First-principles data

DFT (r2SCAN) gives cubic Mo₃Nb (Fm-3m) a surface energy of the lowest termination of the easiest face of 2.84 J/m² and a work function of the lowest termination of the easiest face of 4.49 eV.
DFT (r2SCAN) gives hexagonal GaFeU (P-62m) a largest atomic moment of 2.18 μB, a magnetisation of 0.14 T and a size of the spin polarisation at Fermi level of 46 %.
DFT (r2SCAN) gives cubic Au₄KCs₁₂ (Im-3) a bulk modulus of 3 GPa.
DFT (r2SCAN) gives antiperovskite AlNd₃C a shear modulus of 48 GPa and a Young's modulus of 117 GPa.